Simulation summary

Compound  Symmetry  System  Theory  Remark  Result
H-terminated Si(100)-(2×1) (one H per dimer atom)  -  etch step (*Si)2(*SiH)SnH + F2(g) → (*Si)(*SiH)SnHF + *SiF (F2 breaking the Sn-Si back bond; Sn in place of the reacting Si atom), lateral cell size: 1.18 nm²  r²SCAN+rVV10  -  zero-point correction to the reaction energy (from the separated reactants to the product) 0.04 eV
α-quartz SiO2  P3221  interstitial Cu, charge +1, atom: Si with 4 O at 1.59 to 1.67 Å, 2.8 Å from the defect  HSE06 ΔSCF on r²SCAN geometries  such values missed their lab check; the frozen core may make Si's shifts 10 to 20% too large  core-level Si 2p binding-energy shift (relative to the perfect crystal) 1.26 eV
InCl2⁻ + NC4H8 channel of dissociative attachment to InCl2(NC4H8) in the gas phase  -  ligand: pyrrolidino  B2GP-PLYP-D3(BJ)//ωB97X-D3(BJ)  not checked against measurements  thermochemical threshold energy at 0 K -0.96 eV
P at the Σ5 (001) twist grain boundary in fcc Rh  -  one solute atom per 0.72 nm²  r2SCAN  only its sign was checked against measurements  Rice-Wang change in the work of separation per solute atom (negative if embrittling) (solute at its most stable site on either fracture surface) -1.44 eV; change in the work of separation per area (solute at its most stable site on either fracture surface) -0.32 J/m²